First-principles data

[MACE-MPA-0 (machine-learned potential)] monoclinic Hf1 O4 Sn1 (001) surface [P2/c, monoclinic], 10.6-Å-thick slab: surface energy = 1.19 J/m²
[PBEsol] WC-type NbN (112̄0) surface, 14.6-Å-thick slab (remark: doubtful: it includes the strain energy of another functional's geometry): surface energy = 3.36 J/m²
[r²SCAN] rhombohedral Al3 C3 Zn1 (112̄0) surface [R3m, rhombohedral], 6.8-Å-thick slab (remark: doubtful: it includes the strain energy of another functional's geometry): surface energy = 1.94 J/m²
[PBE] cubic CdSe (110) surface [F4̄3m, cubic], 4.4-Å-thick slab: surface energy = 0.21 J/m²
[PBE] tetragonal Cu2 Se2 Tl1 (100) surface [I4/mmm, tetragonal], 7.6-Å-thick slab (remark: doubtful: it includes the strain energy of another functional's geometry): surface energy = 0.32 J/m²
[PBEsol] orthorhombic In1 N2 Sc1 (010) surface [Pna2₁, orthorhombic], 7.0-Å-thick slab: surface energy = 1.52 J/m²
[PBE] ZnO [P42/mnm], (100) surface, 8.3 Å film (remark: doubtful: it includes the strain energy of another functional's geometry): surface energy = 0.63 J/m²
[PET-OMat-S (machine-learned potential)] Fe3Ni [Cmmm], (010) surface, 3.9 Å film: surface energy = 2.34 J/m²
[PBEsol] hexagonal Ga3 Y1 (0001) surface [P6₃/mmc, hexagonal], 9.0-Å-thick slab: surface energy = 1.18 J/m²
[PET-OMAD-S+D3(BJ) (machine-learned potential)] trigonal Al2 In1 Sb3 (112̄0) surface [P3m1, trigonal], 8.8-Å-thick slab: surface energy = 0.76 J/m²
[PBEsol] GaSe [P63/mmc], (10-10) surface, 13.1 Å film (remark: doubtful: it includes the strain energy of another functional's geometry): surface energy = 0.43 J/m²
[PBEsol] rhombohedral In1 Na1 S2 (112̄0) surface [R3̄m, rhombohedral], 3.8-Å-thick slab: surface energy = 0.34 J/m²
[PBE] orthorhombic SrSnO₃ (100) surface [Pnma, orthorhombic], 5.8-Å-thick slab: surface energy = 0.90 J/m²
[PBE] fluorite-type AuGa₂ (111) surface, 10.7-Å-thick slab: surface energy = 0.61 J/m²
[PBE] monoclinic Ge3 Pb1 Si2 Sn6 (100) surface [C2, monoclinic], 19.9-Å-thick slab: surface energy = 0.71 J/m²
[PBEsol] monoclinic F2 Li1 Rb1 (001) surface [C2/c, monoclinic], 7.7-Å-thick slab: surface energy = 0.40 J/m²
[PBEsol] tetragonal In2 Mo1 O6 (001) surface [P4₂/mnm, tetragonal], 9.6-Å-thick slab (remark: doubtful: it includes the strain energy of another functional's geometry): surface energy = 1.21 J/m²
[PBE] delta-WN [P-6m2], (11-20) surface, 5.7 Å film: surface energy = 1.65 J/m²
[PBEsol] cubic Ge1 Ru1 (110) surface [Pm3̄m, cubic], 12.9-Å-thick slab (remark: doubtful: it includes the strain energy of another functional's geometry): surface energy = 1.63 J/m²
[LDA] rhombohedral Mg (0001) surface [R3̄m, rhombohedral], 5.2-Å-thick slab (remark: doubtful: it includes the strain energy of another functional's geometry): surface energy = 0.69 J/m²; vs expt.: Mg (P63/mmc): mean surface energy 0.79 J/m²
[PBE] osbornite (TiN), (110) surface, 6.0-Å-thick slab: surface energy = 2.69 J/m²
[PBE] antifluorite Mg₂Ge (111) surface [Fm3̄m, cubic], 14.7-Å-thick slab (remark: doubtful: it includes the strain energy of another functional's geometry): surface energy = 0.57 J/m²
[LDA] NiCuAl3 [P3m1], (11-20) surface, 4.1 Å film (remark: doubtful: it includes the strain energy of another functional's geometry): surface energy = 1.66 J/m²
[PET-OMat-S (machine-learned potential)] orthorhombic Al1 Co2 Ir1 Ti2 (010) surface [Amm2, orthorhombic], 3.8-Å-thick slab: surface energy = 1.91 J/m²
[PBEsol] orthorhombic Mo1 N2 Ti3 (010) surface [Imm2, orthorhombic], 4.1-Å-thick slab: surface energy = 2.05 J/m²
[MACE-MPA-0+D3(BJ) (machine-learned potential)] 2H-GaSb (101̄0) surface, 11.4-Å-thick slab: surface energy = 0.59 J/m²
[PBE] B27 FeB (001) surface, 4.0-Å-thick slab (remark: doubtful: it includes the strain energy of another functional's geometry): surface energy = 2.56 J/m²
[r²SCAN] WMo2 [P-3m1], (0001) surface, 13.6 Å film: surface energy = 3.33 J/m²
[PBEsol] CsCl-type AuZn (110) surface, 6.7-Å-thick slab (remark: doubtful: it includes the strain energy of another functional's geometry): surface energy = 1.05 J/m²
[PET-OMat-S (machine-learned potential)] wurtzite GaP (101̄0) surface [P6₃mc, hexagonal], 6.6-Å-thick slab: surface energy = 0.63 J/m²; vs expt.: GaP (F-43m): surface energy 2.6 J/m² (single crystal, (100) face, indentation bend fracture)
[PET-MAD-S 1.6 (machine-learned potential)] InGaAlSb3 [P3m1], (11-20) surface, 4.4 Å film: surface energy = 0.46 J/m²
[PBE] orthorhombic Ir1 O4 W1 (010) surface [Cmmm, orthorhombic], 13.4-Å-thick slab (remark: doubtful: it includes the strain energy of another functional's geometry): surface energy = 0.85 J/m²